When rhombohedral Ta<sub>4</sub>Cr<sub>9</sub> [R-3m] is calculated with DFT-r2SCAN, the electronic density of states N(E<sub>F</sub>) with SO coupling is 0.67 per eV per atom and the cohesive energy per atom with spin-orbit coupling (SOC) is 4.58 eV/atom. When monoclinic Pd<sub>6</sub>Pt<sub>2</sub>Bi [C2/m] is calculated with DFT-r2SCAN, the electronic density of states N(E<sub>F</sub>) with SO coupling is 1.01 per eV per atom. When WMoCr4 [F-43m] is calculated with DFT-r2SCAN, the electronic density of states N(E<sub>F</sub>) with SO coupling is 1.32 per eV per atom. When monoclinic NiPt<sub>2</sub>Te<sub>4</sub> [C2/m] is calculated with DFT-r2SCAN, the electronic density of states N(E<sub>F</sub>) with SO coupling is 0.49 per eV per atom. When cubic Mg<sub>3</sub>Pt<sub>2</sub>Ga [Fd-3m] is calculated with DFT-r2SCAN, the electronic density of states N(E<sub>F</sub>) with SO coupling is 0.33 per eV per atom. When rhombohedral ordered YTe<sub>0.5</sub>Se<sub>0.5</sub> [R3m] is calculated with r2SCAN+rVV10, the electronic density of states N(E<sub>F</sub>) with SO coupling is 0.10 per eV per atom. When tetragonal ZrNiIrZn [I-4m2] is calculated with DFT-r2SCAN, the electronic density of states N(E<sub>F</sub>) with SO coupling is 0.32 per eV per atom and the cohesive energy per atom with spin-orbit coupling (SOC) is 5.07 eV/atom. When monoclinic K<sub>3</sub>Cu<sub>8</sub>Te<sub>2</sub>S<sub>4</sub> [C2/m] is calculated with DFT-r2SCAN, the electronic density of states N(E<sub>F</sub>) with SO coupling is 0.27 per eV per atom. We ran DFT-r2SCAN on rhombohedral CoPdPt<sub>2</sub> [R-3m] and found that its electronic density of states N(E<sub>F</sub>) with SO coupling is 0.84 per eV per atom. We ran DFT-r2SCAN on tetragonal Ti<sub>2</sub>CrPtN [P4/mmm] and found that its electronic density of states N(E<sub>F</sub>) with SO coupling is 0.52 per eV per atom and its cohesive energy per atom with spin-orbit coupling (SOC) is 5.66 eV/atom. We ran DFT-r2SCAN on monoclinic Ca<sub>2</sub>HfNbAs<sub>4</sub> [P2/m] and found that its electronic density of states N(E<sub>F</sub>) with SO coupling is 0.38 per eV per atom. We ran DFT-r2SCAN on tetragonal Zr<sub>4</sub>IrCu [P4/mmm] and found that its electronic density of states N(E<sub>F</sub>) with SO coupling is 0.60 per eV per atom and its cohesive energy per atom with spin-orbit coupling (SOC) is 5.81 eV/atom. When tetragonal Pd<sub>2</sub>Au<sub>6</sub>Sn [P4<sub>2</sub>/mnm] is calculated with DFT-r2SCAN, the electronic density of states N(E<sub>F</sub>) with SO coupling is 0.35 per eV per atom. We ran DFT-r2SCAN on monoclinic Re<sub>4</sub>Si<sub>7</sub> [Cm] and found that its electronic density of states N(E<sub>F</sub>) with SO coupling is 0.018 per eV per atom. We ran DFT-r2SCAN on orthorhombic CaYPtCu [Amm2] and found that its electronic density of states N(E<sub>F</sub>) with SO coupling is 0.66 per eV per atom and its cohesive energy per atom with spin-orbit coupling (SOC) is 4.49 eV/atom. When tetragonal Y<sub>3</sub>Co<sub>2</sub>Au [P4/mmm] is calculated with DFT-r2SCAN, the electronic density of states N(E<sub>F</sub>) with SO coupling is 0.43 per eV per atom. We ran DFT-r2SCAN on TlAg2CaF8 [P2/m] and found that its electronic density of states N(E<sub>F</sub>) with SO coupling is 0.31 per eV per atom. We ran DFT-r2SCAN on tetragonal CaScAu<sub>2</sub> [P4/mmm] and found that its electronic density of states N(E<sub>F</sub>) with SO coupling is 0.53 per eV per atom. When triclinic Au<sub>3</sub>Ge<sub>2</sub>Sb<sub>2</sub> [P-1] is calculated with DFT-r2SCAN, the electronic density of states N(E<sub>F</sub>) with SO coupling is 0.39 per eV per atom. When tetragonal CaIrSi<sub>3</sub> [I4mm] is calculated with DFT-r2SCAN, the electronic density of states N(E<sub>F</sub>) with SO coupling is 0.38 per eV per atom and the cohesive energy per atom with spin-orbit coupling (SOC) is 5.14 eV/atom. When Au7Zn2Al [C2/c] is calculated with DFT-r2SCAN, the electronic density of states N(E<sub>F</sub>) with SO coupling is 0.25 per eV per atom. We ran DFT-r2SCAN on monoclinic IrPt<sub>3</sub>Sn<sub>4</sub> [P2/m] and found that its electronic density of states N(E<sub>F</sub>) with SO coupling is 0.41 per eV per atom. We ran DFT-r2SCAN on orthorhombic TiAu<sub>4</sub>Al [Cmmm] and found that its electronic density of states N(E<sub>F</sub>) with SO coupling is 0.21 per eV per atom. When monoclinic Ce<sub>2</sub>NpN<sub>2</sub>Se<sub>2</sub> [C2/m] is calculated with DFT-r2SCAN, the electronic density of states N(E<sub>F</sub>) with SO coupling is 0.12 per eV per atom. We ran r2SCAN+rVV10 on BaCuCrTe3 [Cmcm] and found that its electronic density of states N(E<sub>F</sub>) with SO coupling is 0.17 per eV per atom. When tetragonal Ta<sub>4</sub>FeNi [P4/mcc] is calculated with DFT-r2SCAN, the electronic density of states N(E<sub>F</sub>) with SO coupling is 0.79 per eV per atom and the cohesive energy per atom with spin-orbit coupling (SOC) is 6.69 eV/atom. When Ti5ZnBi3 [P63/mcm] is calculated with DFT-r2SCAN, the electronic density of states N(E<sub>F</sub>) with SO coupling is 0.51 per eV per atom. We ran DFT-r2SCAN on Sc5Co2Ir [I4/mcm] and found that its electronic density of states N(E<sub>F</sub>) with SO coupling is 0.64 per eV per atom and its cohesive energy per atom with spin-orbit coupling (SOC) is 4.89 eV/atom. When monoclinic CuIrS<sub>4</sub> [P2<sub>1</sub>/c] is calculated with DFT-r2SCAN, the electronic density of states N(E<sub>F</sub>) with SO coupling is 0.19 per eV per atom and the cohesive energy per atom with spin-orbit coupling (SOC) is 4.00 eV/atom. We ran r2SCAN+rVV10 on monoclinic Ag<sub>2</sub>PbAuBr<sub>8</sub> [P2/m] and found that its electronic density of states N(E<sub>F</sub>) with SO coupling is 0.48 per eV per atom. When orthorhombic ordered In<sub>2.5</sub>Ga<sub>0.5</sub>Sn [Pbam] is calculated with DFT-r2SCAN, the electronic density of states N(E<sub>F</sub>) with SO coupling is 0.46 per eV per atom. When orthorhombic Sr<sub>2</sub>RhIrN<sub>2</sub> [Pmmm] is calculated with DFT-r2SCAN, the electronic density of states N(E<sub>F</sub>) with SO coupling is 0.32 per eV per atom.